We ran HSE06+D3(BJ) on an O vacancy near the interface of amorphous HfO2 on monolayer WSe2 (4.2 Å into the amorphous HfO2 from interface 2, at a site bonded to 3 Hf) (remark: one site in one model; a metastable level; not converged with the cell's size; this method missed its lab check) and found that its transition level above valence band of monolayer WSe2 (+1/0) is 1.38 eV, its transition level below conduction band of monolayer WSe2 (+1/0) is 0.37 eV, its transition level above valence band of amorphous HfO2 (+1/0) is 3.68 eV and its transition level below conduction band of amorphous HfO2 (+1/0) is 1.87 eV.